ωB97M-V//r²SCAN+rVV10 run on HfF4(100) slab with one more HfF4 unit, ligand transfer F* + HCl → Cl* + HF, which hands Cl to the added Hf atom (originally bonded to 6 F), 1.52 nm² surface cell (remark: r2SCAN+rVV10 missed its lab check on barriers; a more strongly bound state lies off this path) finished: overall activation barrier including product desorption (maximum energy increase from any state to a subsequent one) = 0.75 eV
RPBE//r²SCAN+rVV10 run on α-cristobalite SiO2(101) terminated by 4.9 non-geminal single silanol groups per nm², reaction Al-O-H* + Hf(NMe2)4 → Al-O-Hf(NMe2)3* + HNMe2 (next cycle's ligand exchange; following O-H* + AlMe3 → O-AlMe2* + CH4 and then O-AlMe2* + H2O → O-AlMe(OH)* + CH4 and then O-AlMe(OH)* + H2O → O-Al(OH)2* + CH4; the grafted Al is bonded to one O and one OH of the surface), 1.63 nm² surface cell (remark: r2SCAN+rVV10 missed its lab check on barriers; a barrierless path may exist; a higher saddle may lie on the way; a lower path may exist; other bonds change too; the path ends above the lowest product, and the step's own rise may be far lower; the starting surface has a lower form) finished: effective energy barrier including the desorption step (largest climb from any state to any later state) = 0.49 eV
RPBE on rescaled rev-vdW-DF2 geometries run on inward transport of carbon atoms at the (10-11)-oriented ruthenium surface, C at 1.5 at./nm², from its strongest binding site on the surface to its strongest within 2.15 Å below it (remark: the same calculation in rev-vdW-DF2 missed its lab check) finished: effective barrier for the overall process, ZPE not included = 1.63 eV
rev-vdW-DF2 run on O diffusion into the Si-terminated MnP-type RhSi(011) surface, axes b < a < c, the most weakly bound atom of an adsorbed layer of 5.1 O atoms/nm² (4 per cell), with the others left on the surface, from its most stable site on the surface to that up to 2.15 Å deep (remark: not checked against measurements; metastable, as a structure with a displaced host atom lies lower; the saddle leads to a state with a displaced host atom) finished: effective barrier for the overall process, ZPE not included = 1.88 eV, zero-point energy correction to the barrier = -0.01 eV, pre-exp. factor (300 °C) = 6.1e+12 s⁻¹
HSE06-D3(BJ)//r²SCAN+rVV10 run on hydroxylated anatase TiO2(001), OH_t density = 4.7 nm⁻² (t = terminal), reaction O-Ti(OtBu)3* + H2O → O-Ti(OH)(OtBu)2* + tBuOH (co-reactant's ligand exchange; following O-H* + Ti(OtBu)4 → O-Ti(OtBu)3* + tBuOH; the grafted Ti is bonded to one O and one OH of the surface), 1.28 nm² surface cell (remark: r2SCAN+rVV10 missed its lab check on barriers; the path ends above the lowest product, and the step's own rise may be far lower) finished: effective energy barrier including the desorption step (largest climb from any state to any later state) = 1.07 eV
ωB97M-V//r²SCAN+rVV10 run on α-AlF3(11-20), ligand transfer F* + AlCl(CH3)2 → Cl* + AlF(CH3)2, which hands Cl to a top Al atom (originally bonded to 5 F), 1.39 nm² cell (remark: r2SCAN+rVV10 missed its lab check on barriers; a higher saddle may lie on the way; a lower path may exist; a more strongly bound state lies off this path) finished: overall activation barrier including product desorption (maximum energy increase from any state to a subsequent one) = 2.03 eV
ωB97M-V//r²SCAN+rVV10 run on amorphous form of AlOF, ligand transfer F* + SiHCl(CH3)2 → Cl* + SiHF(CH3)2, which hands Cl to a top Al atom (originally bonded to 4 F and 2 O), 1.39 nm² surface cell (remark: r2SCAN+rVV10 missed its lab check on barriers; a more strongly bound state lies off this path; one site of one small amorphous model; the starting site has a lower form) finished: overall activation barrier including product desorption (maximum energy increase from any state to a subsequent one) = 1.15 eV
r²SCAN+rVV10 on rescaled rev-vdW-DF2 geometries run on inward diffusion of N on ferromagnetic Co (0001), initial state: most stable surface site, final state: most stable subsurface site down to 2.15 Å, moving atom: the most weakly adsorbed of 2 N per cell (4.2 nm⁻²), others remain adsorbed (remark: not checked against measurements; a lower route may have been missed) finished: effective barrier for the overall process, ZPE not included = 1.67 eV
rev-vdW-DF2 run on outward diffusion of N at the Sc-terminated ScSi(010) surface, axes c < a < b, 1.7 N atoms/nm², from its most stable site up to 2.15 Å deep to that on the surface (remark: not checked against measurements) finished: effective barrier for the overall process, ZPE not included = 1.22 eV, zero-point energy correction to the barrier = -0.02 eV, pre-exp. factor (300 °C) = 6.9e+12 s⁻¹
RPBE on rescaled rev-vdW-DF2 geometries run on outward diffusion of F at the Nb(110) surface, 1.6 F atoms/nm², from its most stable site up to 2.15 Å deep to that on the surface (remark: not checked against measurements) finished: effective barrier for the overall process, ZPE not included = 0.21 eV
r²SCAN+rVV10 run on hydroxylated monoclinic HfO2(001) surface with a bridging OH density of 7.6 nm⁻², reaction O-Hf(NMe2)3* + H2O → O-Hf(NMe2)2(OH)* + HNMe2 (co-reactant's ligand exchange; following O-H* + Hf(NMe2)4 → O-Hf(NMe2)3* + HNMe2; the grafted Hf is bonded to two O and one OH of the surface), 1.06 nm² surface cell (remark: this method missed its lab check on barriers; the path ends above the lowest product, and the step's own rise may be far lower) finished: effective energy barrier including the desorption step (largest climb from any state to any later state) = 1.04 eV
r²SCAN+rVV10 on rescaled rev-vdW-DF2 geometries run on outward diffusion of H at the W(100) surface, 1.2 H atoms/nm², from its most stable site up to 2.15 Å deep to that on the surface (remark: the same calculation in rev-vdW-DF2 missed its lab check) finished: effective barrier for the overall process, ZPE not included = 0.00 eV
HSE06-D3(BJ)//r²SCAN+rVV10 run on amorphous Si2N2O with 1.7 × 10¹⁴ NH2/cm², 3.4 × 10¹⁴ OH/cm² and 3.4 × 10¹⁴ NH/cm², etch step (*N)(*O)2Si(OH) + H2O(g) + H2O(g) → (*N)(*O)Si(OH)2 + *OH + H2O(g) (H2O breaking the Si-O back bond, with a second H2O as the proton's relay), at the silicon atom originally bound to oxygen at 1.62, 1.63 and 1.63 Å and to nitrogen at 1.71 Å, with the 1.63 Å bond being cleaved, 1.18 nm² slab model (remark: r2SCAN+rVV10 missed its lab check on barriers; a better way to the gas may need less; its edge-sharing tetrahedra may be unusually reactive; one patch of a glass that a learned potential made; one site of one small amorphous model; the surface is metastable, as it has a lower form) finished: overall Ea (max. rise from any state to a later one, incl. desorption) = 1.63 eV
r²SCAN+rVV10 run on (01-12) facet of InF3, ligand transfer F* + HBr → Br* + HF, which hands Br to a top In atom (originally bonded to 6 F), 1.17 nm² surface cell (remark: this method missed its lab check on barriers; a more strongly bound state lies off this path) finished: overall activation barrier including product desorption (maximum energy increase from any state to a subsequent one) = 0.65 eV
RPBE on rescaled rev-vdW-DF2 geometries run on O diffusion into the Al/Ni-terminated NiAl(110) surface, initial state: most stable surface site, final state: most stable subsurface site down to 2.15 Å, moving atom: the most weakly adsorbed of 4 O per cell (5.7 nm⁻²), others remain adsorbed (remark: not checked against measurements; metastable, as a structure with another adatom moved lies lower; the saddle leads to a state with another adatom moved) finished: effective barrier for the overall process, ZPE not included = 1.90 eV
rev-vdW-DF2 run on outward O diffusion at the Mo/Si-terminated (110) facet of tetragonal MoSi2, adsorbed oxygen at 5.6 atoms per nm² (3 per cell), only the most loosely bound atom below the surface, moving from its most favorable site between 2.15 and 4.3 Å deep to the most favorable one at most 2.15 Å deep (remark: not checked against measurements) finished: effective barrier for the overall process, ZPE not included = 0.81 eV, zero-point energy correction to the barrier = -0.04 eV, pre-exp. factor (300 °C) = 9.8e+12 s⁻¹
ωB97M-V//r²SCAN+rVV10 run on (0001) facet of LaF3, ligand transfer F* + Al(CH3)3 → CH3* + AlF(CH3)2, which hands CH3 to a top La atom (originally bonded to 9 F; already with 1 CH3 in place of as many F), 1.33 nm² surface cell (remark: r2SCAN+rVV10 missed its lab check on barriers; a higher saddle may lie on the way; a lower path may exist; the ligand ends on another atom) finished: overall activation barrier including product desorption (maximum energy increase from any state to a subsequent one) = 2.33 eV
RPBE//r²SCAN+rVV10 run on Ge(110) with every top Ge atom bearing a single F, etch step (*Ge)GeF3 + F(g) → *Ge• + GeF4(g) (F• breaking the last Ge-Ge back bond; once the site has reacted with 2 F2), 1.36 nm² surface cell (remark: r2SCAN+rVV10 missed its lab check on barriers; no saddle was found; other bonds change too; semilocal DFT tends to lower or remove radicals' barriers) finished: overall activation barrier including product desorption (maximum energy increase from any state to a subsequent one) = 0.00 eV
HSE06-D3(BJ)//r²SCAN+rVV10 run on H/Ge(110), reaction Cl(g) + H* → HCl(g) (abstraction by a radical) at a surface Ge atom, 1.36 nm² surface cell (remark: r2SCAN+rVV10 missed its lab check on barriers; no saddle was found) finished: effective energy barrier including the desorption step (largest climb from any state to any later state) = 0.26 eV
RPBE//r²SCAN+rVV10 run on alpha-Al2O3(1-102) bearing 4.1 terminal OH/nm² and 4.1 bridging OH/nm², etch step *Al + *OH + HCl(g) + H2O(g) → *Al-Cl + H2O(g) + H2O(g) (HCl turning OH into H2O, with H2O as the proton's relay), 1.22 nm² surface cell (remark: not checked against measurements; a better way to the gas may need less; no saddle was found; the barrier from the intact adsorbed state is unknown; the path is probably at a poor site) finished: overall Ea (max. rise from any state to a later one, incl. desorption) = 1.02 eV
RPBE//r²SCAN+rVV10 run on amorphous GaF3, ligand transfer F* + TiCl4 → Cl* + TiFCl3, which hands Cl to a top Ga atom (originally bonded to 5 F), 1.39 nm² cell (remark: r2SCAN+rVV10 missed its lab check on barriers; a higher saddle may lie on the way; a ligand has nearly transferred in the adsorbed state; a lower path may exist; a more strongly bound state lies off this path; one site of one small amorphous model; the barrier may be largely the molecule's release from another site; the saddle may be that of another motion) finished: overall activation barrier including product desorption (maximum energy increase from any state to a subsequent one) = 0.23 eV
r²SCAN+rVV10 run on (110)-oriented InP with a clean surface, etch step *PH2 + *PH → *P + PH3(g) (PH3 forming from PH2 and a neighbouring PH; once the site has reacted with 3 HF), 1.47 nm² surface cell (remark: not checked against measurements; a better way to the gas may need less; a higher saddle may lie on the way; the initial surface may have a lower form; the reference surface relaxed to a lower form; the saddle covers only a later part of the step) finished: overall activation barrier including product desorption (maximum energy increase from any state to a subsequent one) = 2.02 eV
rev-vdW-DF2 run on H diffusion into the Si/Ti-terminated TiSi(210) surface, axes b < c < a, the most weakly bound atom of an adsorbed layer of 10.3 H atoms/nm² (10 per cell), with the others left on the surface, from its most stable site up to 2.15 Å deep to that 2.15 to 4.3 Å deep (remark: not checked against measurements; the saddle leads to a state with another adatom moved) finished: effective barrier for the overall process, ZPE not included = 0.89 eV, zero-point energy correction to the barrier = 0 eV, pre-exp. factor (300 °C) = 1e+13 s⁻¹
r²SCAN+rVV10 on rescaled rev-vdW-DF2 geometries run on inward diffusion of C at the Al-terminated θ-CuAl2(001) surface, 1.4 C atoms/nm², from its most stable site up to 2.15 Å deep to that 2.15 to 5 Å deep (remark: not checked against measurements) finished: effective barrier for the overall process, ZPE not included = 0.55 eV
RPBE//r²SCAN+rVV10 run on Ta(110) with 7.3 F per nm² on its terrace, etch step *TaOF + *F → TaOF2(g) (the Ta is an adatom, and takes F from the terrace), 1.23 nm² cell (remark: not checked against measurements; a higher saddle may lie on the way; the open-shell product is less sure) finished: overall activation barrier including product desorption (maximum energy increase from any state to a subsequent one) = 3.15 eV
r²SCAN+rVV10 run on Ni(111) with 1.2 Cl per nm² on its terrace, etch step *NiCl + *Cl → NiCl2(g) (the Ni is an adatom, and takes Cl from the terrace), 0.83 nm² cell (remark: not checked against measurements; a higher saddle may lie on the way; the open-shell product is less sure) finished: overall activation barrier including product desorption (maximum energy increase from any state to a subsequent one) = 3.20 eV
BEEF-vdW on rescaled rev-vdW-DF2 geometries run on F in-diffusion at Si-terminated Mo3Si(110), weakest-bound F_ads of 7 per cell (10.3 atoms nm⁻²), starting in the first 2.15 Å below the surface and ending 2.15–4.3 Å below it, both at minimum-energy sites, coadsorbates staying on the surface (remark: not checked against measurements) finished: effective barrier for the overall process, ZPE not included = 0.03 eV
RPBE on rescaled rev-vdW-DF2 geometries run on inward diffusion of N at the Si/Ti-terminated C54-TiSi2(131) surface, axes a < b < c, the most weakly bound atom of an adsorbed layer of 9.5 N atoms/nm² (7 per cell), with the others left on the surface, from its most stable site on the surface to that up to 2.15 Å deep (remark: not checked against measurements; the layer reconstructs the surface, and other reconstructions may be lower; a lower route may have been missed) finished: effective barrier for the overall process, ZPE not included = 1.79 eV
HSE06-D3(BJ)//r²SCAN+rVV10 run on (10-10) surface of fluorinated wurtzite-type ZnO, 11.9 F atoms/nm², ligand transfer F* + Al(C2H5)3 → C2H5* + AlF(C2H5)2, which hands C2H5 to a top Zn atom (originally bonded to 4 F and 1 O), 1.34 nm² surface cell (remark: r2SCAN+rVV10 missed its lab check on barriers; a higher saddle may lie on the way; a lower path may exist; a more strongly bound state lies off this path; its electronic state is in doubt; the surface is metastable, as it has a lower form) finished: overall activation barrier including product desorption (maximum energy increase from any state to a subsequent one) = 1.71 eV
RPBE//r²SCAN+rVV10 run on ZrF4(-111) in the β phase, ligand transfer F* + Ga(NMe2)3 → NMe2* + GaF(NMe2)2, which hands NMe2 to a top Zr atom (originally bonded to 6 F), 1.80 nm² surface cell (remark: r2SCAN+rVV10 missed its lab check on barriers; a higher saddle may lie on the way; a lower path may exist; a more strongly bound state lies off this path) finished: overall activation barrier including product desorption (maximum energy increase from any state to a subsequent one) = 1.12 eV
r²SCAN+rVV10 on rescaled rev-vdW-DF2 geometries run on outdiffusion of atomic oxygen at the cobalt/silicon-terminated CoSi(100) surface, adsorbate density 5.1 O nm⁻² (4/cell), subsurface-to-surface path of the weakest-bound atom between its lowest-energy sites, initial depth up to 2.15 Å, remaining adsorbates on the surface (remark: not checked against measurements; the slab may have a lower magnetic state; the saddle leads to a state with another adatom moved) finished: effective barrier for the overall process, ZPE not included = 0.22 eV
rev-vdW-DF2//r²SCAN+rVV10 run on (10-14) facet of MgCl2, ligand transfer Cl* + SiI(CH3)3 → I* + SiCl(CH3)3, which hands I to a top Mg atom (originally bonded to 5 Cl), 1.56 nm² surface cell (remark: r2SCAN+rVV10 missed its lab check on barriers; includes a rearrangement after desorption) finished: overall activation barrier including product desorption (maximum energy increase from any state to a subsequent one) = 1.13 eV